[binary-encounter-Bethe (BEB) theory on Hartree-Fock orbitals with an ωB97M-V threshold] gaseous NbF, name: niobium monofluoride (remark: not checked against measurements; Hartree-Fock's electronic state may differ from DFT's): total electron-impact ionization cross section at 8 eV = 0.181 Å², total electron-impact ionization cross section at 10 eV = 0.771 Å², total electron-impact ionization cross section at 12 eV = 1.53 Å², total electron-impact ionization cross section at 15 eV = 2.45 Å², total electron-impact ionization cross section at 20 eV = 3.72 Å², total electron-impact ionization cross section at 30 eV = 5.24 Å²
[ωB97X-D3(BJ)] gas-phase reaction Hf(CH3O)(MeCp)2(CH3) + HOSiH2OSiH2OH → Hf(OSiH2OSiH2OH)(CH3O)(MeCp)(CH3) + MeCpH, second reactant: a molecular model of a pair of neighbouring silanols; surface modeled: silica; MeCpH: 1-methylcyclopentadiene (remark: the new group bends back onto the metal, which a surface may not allow): entropy of reaction at 298 K and 1 bar = -5.6 J/(mol K), vibrational zero-point term in ΔrH = -2.3 kJ mol⁻¹
[HSE] β-Si3N4 (P63/m, hexagonal), nitrogen-site carbon, 3-fold Si-coordinated N site, mean distance 1.73 Å, total magnetic moment 1 μB for q = 0 and 0 μB for q = -1, metastable configuration for q = -1 (remark: such barriers missed their lab check, and real ones can be far lower): ΔEb for electron capture, q = 0 (classical, from potential energy curves along the configuration coordinate) = 1.73 eV, Marcus barrier height for electron trapping at the defect with charge 0 = 1.80 eV, hole capture barrier Eb (classical, CCD, initial charge state q = -1) = 0.96 eV, ΔEb for h⁺ capture (Marcus), initial charge state -1 = 0.79 eV
[rev-vdW-DF2//r2SCAN+rVV10] Si0.5Ge0.5(100)-(2×1), with one H on each dimer atom, etch step (*Si)SiF3 + HF(g) → *SiH + SiF4(g) (HF breaking the last Si-Si back bond; once the site has reacted with 2 HF), at the Si that starts bonded to F at 1.58, F at 1.59, F at 1.59 and Si at 2.33 Å, whose 2.33 Å bond breaks, 1.22 nm² cell (remark: r2SCAN+rVV10 missed its lab check on barriers; one random arrangement of the alloy): reaction barrier measured from the adsorbed initial state = 1.40 eV, transition-state energy relative to the separated reactants = 1.16 eV
[r2SCAN-D4/SMD//B3LYP-D4 with no outer waters] the aqueous conversion of [Ti(C2O4)2(OH)2]²⁻ (distorted octahedral, singlet, ligand bound by 4 carboxyl O) to [TiO(C2O4)2(H2O)2]²⁻ (pentagonal bipyramidal, singlet, ligand bound by 4 carboxyl O), balanced by liquid water; ligand, in any protonation state: oxalate (remark: not checked against measurements): standard Gibbs free energy change at 25 °C = 37.6 kJ mol⁻¹
[HSE06 ΔSCF on r2SCAN geometries] amorphous In-Ga-Zn oxide (In:Ga:Zn = 3:1:1), nearest metal to an H on metal at an O vacancy holding one H (charge -1; with two electrons trapped on metals) (remark: not checked against measurements; a learned potential made the glass; most sites may ionize in a larger cell; most sites are probably less stable than at charge +1): 1σ spread of the Zn 2p core-level binding-energy shift over 5 sites where that atom is Zn = 0.49 eV
[CCSD(T)//ωB97X-D3(BJ)] the gas-phase ligand exchange Al(C2H5)3 + Si2H6 → AlH(C2H5)2 + CH3CH2SiH2SiH3 (remark: not checked against measurements): molar reaction enthalpy ΔrH at T = 298 K = -1.9 kJ mol⁻¹
[r²SCAN] amorphous ternary oxide containing gallium and zinc in a mole ratio of 1 to 2, Zn atom (bonded to 4 O; 2.42 Å from the defect) at interstitial H (charge +1; as a hydroxyl; nearest metals Ga at 2.4 Å, Zn at 2.4 Å, Zn at 2.4 Å, Zn at 2.7 Å and Zn at 2.9 Å) (remark: such values missed their lab check; a learned potential made the glass; includes a lasting rearrangement of the glass): C_Q (e²qQ/h) of ⁶⁷Zn = -11.9 MHz, η (EFG) = 0.58
[r2SCAN+rVV10//rev-vdW-DF2] H2O adsorbed on the Rh (111) facet (remark: the same calculation in rev-vdW-DF2 missed its lab check; the slab's lower magnetic state isn't used): binding energy to the surface (negative if bound) = -0.64 eV
[LDA] layered hexagonal (held flat) Al0.67Sc0.33N with B on 8.33% of the cation sites, clamped to the wurtzite phase's (0001) plane at 0% biaxial strain, one quasi-random Al28Sc16B4N48 cell (remark: not checked against measurements): energy difference from the wurtzite film, E − E_film(wurtzite) = 152.3 meV per formula unit
[r2SCAN+rVV10] single V atom on free-standing monolayer 1H-MoS2 doped with O at both S sites of one column (remark: this method missed its lab check; a lower state that displaces an atom of the sheet isn't counted): adsorption energy at the most stable site, relative to the isolated atom (positive = bound) = 2.67 eV, relative energy of the deepest site (zero: V atom in its bulk) = 2.24 eV, lowest-energy-site energy with respect to an adatom on the pristine monolayer = -0.23 eV
[HSE06-D3//r2SCAN+rVV10] SiH2Cl2 adsorption on Ge(100)-2×1 with a single H on each atom of every dimer, associative (non-dissociative) adsorption at 0.78 nm⁻² (remark: not checked against measurements): ΔE_ads (negative means binding) = -0.44 eV
[r²SCAN] ZnInGaO4 (R3m), Mn on Zn's site: closest manganese–oxygen distance, charge state 0 = 2.03 angstrom, displacement of Mn from the lattice site in charge state 0 = 0.02 angstrom
[B2GP-PLYP-D3(BJ)//ωB97X-D3(BJ)] gas-phase dissociative ionization e⁻ + InCl2(StBu) → InCl2 + StBu⁺ (rearranged) + 2 e⁻ (remark: not checked against measurements): thermochemical threshold Eth(0 K) = 9.29 eV
[r2SCAN+rVV10//rev-vdW-DF2] surface reaction Ta(CH3)Br4_ads → TaBr4_ads + CH3_ads on Al3Ta(110), Al termination (remark: the same calculation in rev-vdW-DF2 missed its lab check): activation energy (Ea) relative to the adsorbed reactant state = 0.55 eV
[r2SCAN+rVV10] otherwise H-terminated Si(001)-(2×1) with rebonded SB steps, reaction SiH2Cl2(g) → SiHCl2* + H* (dissociative adsorption) at two neighbouring rebonded atoms at a step's foot (bare Si and bare Si), cell cross-section 4.73 nm² parallel to the surface: ΔE_ZPE of the intrinsic activation barrier (adsorbed state → TS) = -0.04 eV, ΔZPE of the transition state relative to the separated reactants = -0.04 eV, zero-point correction to E_ads before reaction = 0.00 eV, zero-point energy correction to the reaction energy from the separated reactants to the product = 0.02 eV
[r2SCAN ΔSCF] amorphous ternary oxide containing indium and gallium in a mole ratio of 1 to 2, In atom (with a share of the trapped electrons; neighbours O at 2.07, 2.13, 2.18 and 2.37 Å; nearest metal In at 2.88 Å; 2.19 Å from the defect) at an O vacancy holding one H (charge -1; as H on metal; the missing O was bonded to 4 In; nearest metals In at 2.0 Å, In at 2.1 Å, In at 2.2 Å, In at 2.8 Å and Ga at 3.3 Å) (remark: not checked against measurements; a learned potential made the glass; metals trap two of the electrons, and in HSE06 such forms are almost never as stable as charge +1; without the cell's charged background, about 0.2 eV higher per unit of positive charge): core-electron binding energy shift ΔCEBE of In 3d from the In mean in the defect-free film = -0.43 eV
[r2SCAN on r2SCAN+rVV10 geometries] hydroxylated monoclinic ZrO2(-111), with 4.5 bridging OH per nm², O atom (in C7H12HfNO; bonded to H and Hf, and to Zr of the surface; accepting an H bond from O) of the adsorbed product of the step O-Hf(C5H5)(NMe2)2* + H2O → O-Hf(C5H5)(NMe2)(OH)* + HNMe2 (earlier: HfCp(NMe2)3 binds at O-H and loses NMe2 as HNMe2), coverage 0.75 per nm² (remark: the product may have lower forms): ground-state Bader charge of O = -1.32 e, Q_Bader of O (final state, incl. core-hole charge) = -0.83 e, adsorbate's uptake of Bader electrons in response to core ionisation (overstates the charge transfer) = 0.20
[rev-vdW-DF2] CH2* -> CH* + H* on IrSi(011) with Si termination, in the b < a < c setting (remark: not checked against measurements): reaction energy for separately adsorbed reactants and products = 0.76 eV
[scalar-relativistic MP2] isolated system of one neutral argon atom and one neutral zinc atom, collision: head-on, energy: CM frame, electronic state: lowest found (remark: not checked against measurements): distance of closest approach r0 at E = 1 eV = 2.310 angstrom, distance of closest approach r0 at E = 3 eV = 1.913 angstrom, distance of closest approach r0 at E = 10 eV = 1.538 angstrom, distance of closest approach r0 at E = 30 eV = 1.248 angstrom, distance of closest approach r0 at E = 100 eV = 0.948 angstrom, distance of closest approach r0 at E = 300 eV = 0.711 angstrom
[HSE] MgCuSn (F-43m), r2SCAN structure: ρ₀ × λ, isotropic constant electron mean free path = 10.7 ×10⁻¹⁶ Ω m²
[HSE] wurtzite GaN (P63mc), Mg on Ga's site, charge 0, spin 1/2, about C1 symmetry (remark: may not be the lowest state of this charge; the cell is far too small for this state): net spin magnetization summed over all Ga sites = -0.08 electrons, net spin magnetization summed over all Mg sites = 0.00 electrons, net spin magnetization summed over all N sites = 1.08 electrons
[RPBE//r2SCAN+rVV10] bare Ru(0001), reaction SiMe3(NEt2) → C7H18NSi* + H* (by C-H scission; SiMe3(NEt2) = (diethylamino)trimethylsilane), 1.01 nm² cell (remark: r2SCAN+rVV10 missed its lab check on barriers): energy barrier with respect to the adsorbed state = 0.75 eV, transition-state energy relative to the separated reactants = 1.91 eV
[r2SCAN+rVV10] wurtzite Al0.75Sc0.25N with Zn on 4.17% of the cation sites and Si on 4.17% of the cation sites, stress-free, one quasi-random Al32Sc12Si2Zn2N48 cell: stiffened longitudinal acoustic velocity along c = 9.20 km s⁻¹